Computed values

Q: What does HISS give for a missing O atom with 2 Y in place of 2 of its Hf neighbours near the interface of monoclinic HfO2(001) on amorphous SiO2 (0.2 Å from interface 1, on the monoclinic HfO2 side) (remark: one site in one model; the defect moves or rebonds away from this site; a hybrid's energy for a metal is a doubtful reference; not checked against measurements)?
A: The passivation reaction energy (negative if exothermic) exchanging atoms with hcp Y and hcp Hf (Fermi level at mid-gap of monoclinic HfO2) is 1.15 eV.